First-principles data

1. reaction N2H4* → 2 NH2* on Ru(10-15) precovered with 1.8 PhEt per nm², 1.69 nm² cell, PhEt: ethylbenzene: harmonic transition-state theory on rev-vdW-DF2 (remark: this method missed its lab check on clean surfaces' barriers; any barrier to entering the layer is left out) log10 of the reactive sticking coefficient at 300 °C, neglecting site blocking by the layer 0.0
2. surface reaction Mo(CH₂CHCH₂)₄_ads → Mo(CH₂CHCH₂)₃(CH₂CHCH)_ads + H_ads on Mo(110) with 2.9 × 10¹⁴ cm⁻² of preadsorbed CH₂CHCH₂, in-plane cell area 1.75 nm²: harmonic transition-state theory on rev-vdW-DF2 (remark: this method missed its lab check on clean surfaces' barriers; the layer rearranges into a higher form than its reference, and a lower one may exist; the search may have missed a lower arrangement of the layer; a lower path may have been missed; any barrier to entering the layer is left out; may be too fast, as any rise to the separated fragments isn't counted) log10 of the reactive sticking coefficient at 300 °C, neglecting site blocking by the layer -0.2